Calculated properties

compound  space group  case  method  remark  result
Mg3CaCs4F12  R-3m, no. 166  p-type carriers  r2SCAN + SOC  The holes are so heavy that they may hop rather than move in bands, which the calculation assumes  Seebeck coefficient α for a doping density of 1e+18/cm³ at 600 K 857 uV/K; Seebeck coefficient α for a doping density of 1e+19/cm³ at 600 K 659 uV/K; Seebeck coefficient α for a doping density of 1e+20/cm³ at 600 K 460 uV/K; Seebeck coefficient α for a doping density of 1e+21/cm³ at 600 K 261 uV/K
α-Al2ZnS4  -  negative charge carriers (e⁻)  r2SCAN + SOC  -  Seebeck coefficient α for a doping density of 1e+18/cm³ at 600 K -579 uV/K; Seebeck coefficient α for a doping density of 1e+19/cm³ at 600 K -382 uV/K; Seebeck coefficient α for a doping density of 1e+20/cm³ at 600 K -196 uV/K; Seebeck coefficient α for a doping density of 1e+21/cm³ at 600 K -67 uV/K
half-Heusler PdScSb  -  negative charge carriers (e⁻)  r2SCAN + SOC  The undoped crystal's own electrons and holes change the coefficient by 10 μV/K or more up to 10¹⁸ per cm³ at 300 K, up to 10¹⁹ at 600 K and up to 10²⁰ at 900 K, and the second set's often at heavier doping and lower temperature too. Those values, of which some even have their sign reversed, hang on the gap, and on giving electrons and holes the same relaxation time. HSE06 gives these bands a gap of 0.40 eV  Seebeck coefficient α for a doping density of 1e+18/cm³ at 600 K 40 uV/K; Seebeck coefficient α for a doping density of 1e+19/cm³ at 600 K -148 uV/K; Seebeck coefficient α for a doping density of 1e+20/cm³ at 600 K -290 uV/K; Seebeck coefficient α for a doping density of 1e+21/cm³ at 600 K -120 uV/K
Ag2SiTe3  Cc, no. 9  negative charge carriers (e⁻)  r2SCAN + SOC  The undoped crystal's own electrons and holes change the coefficient by 10 μV/K or more up to 10¹⁹ per cm³ at 900 K, and the second set's often at heavier doping and lower temperature too. Those values hang on the gap, and on giving electrons and holes the same relaxation time. r2SCAN usually makes a gap too narrow. HSE06 gives these bands a gap of 0.94 eV  Seebeck coefficient α for a doping density of 1e+18/cm³ at 600 K -373 uV/K; Seebeck coefficient α for a doping density of 1e+19/cm³ at 600 K -214 uV/K; Seebeck coefficient α for a doping density of 1e+20/cm³ at 600 K -152 uV/K; Seebeck coefficient α for a doping density of 1e+21/cm³ at 600 K -69 uV/K
Ca4LaO10B3  Cm, no. 8  p-type carriers  HSE06 + SOC  -  Seebeck coefficient α for a doping density of 1e+18/cm³ at 600 K 688 uV/K; Seebeck coefficient α for a doping density of 1e+19/cm³ at 600 K 490 uV/K; Seebeck coefficient α for a doping density of 1e+20/cm³ at 600 K 294 uV/K; Seebeck coefficient α for a doping density of 1e+21/cm³ at 600 K 114 uV/K
CaIn2P2  P63/mmc  holes  HSE06 + SOC  -  Seebeck coefficient α for a doping density of 1e+18/cm³ at 600 K 448 uV/K; Seebeck coefficient α for a doping density of 1e+19/cm³ at 600 K 254 uV/K; Seebeck coefficient α for a doping density of 1e+20/cm³ at 600 K 93 uV/K
Ho2O2S  P-3m1, no. 164  p-type carriers  HSE06  -  Seebeck coefficient α for a doping density of 1e+18/cm³ at 600 K 687 uV/K; Seebeck coefficient α for a doping density of 1e+19/cm³ at 600 K 489 uV/K; Seebeck coefficient α for a doping density of 1e+20/cm³ at 600 K 292 uV/K; Seebeck coefficient α for a doping density of 1e+21/cm³ at 600 K 105 uV/K
CaZn7O8  P3m1  holes  r2SCAN + SOC  -  Seebeck coefficient α for a doping density of 1e+18/cm³ at 600 K 777 uV/K; Seebeck coefficient α for a doping density of 1e+19/cm³ at 600 K 579 uV/K; Seebeck coefficient α for a doping density of 1e+20/cm³ at 600 K 382 uV/K; Seebeck coefficient α for a doping density of 1e+21/cm³ at 600 K 194 uV/K
Ir5Hf3B2  P4/mbm, no. 127  negative charge carriers (e⁻)  r2SCAN + SOC  The undoped crystal's own electrons and holes change the coefficient by 10 μV/K or more up to 10²¹ per cm³ at 300 K, up to 10²¹ at 600 K and up to 10²¹ at 900 K, and the second set's often at heavier doping and lower temperature too. Those values hang on the overlap, and on giving electrons and holes the same relaxation time. r2SCAN can close a real gap. HSE06 gives these bands no gap  Seebeck coefficient α for a doping density of 1e+18/cm³ at 600 K -2 uV/K; Seebeck coefficient α for a doping density of 1e+19/cm³ at 600 K -2 uV/K; Seebeck coefficient α for a doping density of 1e+20/cm³ at 600 K -2 uV/K; Seebeck coefficient α for a doping density of 1e+21/cm³ at 600 K -1 uV/K
CaAgAsO4  Cmcm  holes  r2SCAN + SOC  -  Seebeck coefficient α for a doping density of 1e+18/cm³ at 600 K 774 uV/K; Seebeck coefficient α for a doping density of 1e+19/cm³ at 600 K 576 uV/K; Seebeck coefficient α for a doping density of 1e+20/cm³ at 600 K 378 uV/K; Seebeck coefficient α for a doping density of 1e+21/cm³ at 600 K 187 uV/K
ordered ZnTe0.5Se0.5  Cm, no. 8  negative charge carriers (e⁻)  HSE06 + SOC  -  Seebeck coefficient α for a doping density of 1e+18/cm³ at 600 K -326 uV/K; Seebeck coefficient α for a doping density of 1e+19/cm³ at 600 K -148 uV/K; Seebeck coefficient α for a doping density of 1e+20/cm³ at 600 K -52 uV/K
rock-salt RbBr  Fm-3m, no. 225  p-type carriers  r2SCAN + SOC  -  Seebeck coefficient α for a doping density of 1e+18/cm³ at 600 K 785 uV/K; Seebeck coefficient α for a doping density of 1e+19/cm³ at 600 K 586 uV/K; Seebeck coefficient α for a doping density of 1e+20/cm³ at 600 K 389 uV/K; Seebeck coefficient α for a doping density of 1e+21/cm³ at 600 K 203 uV/K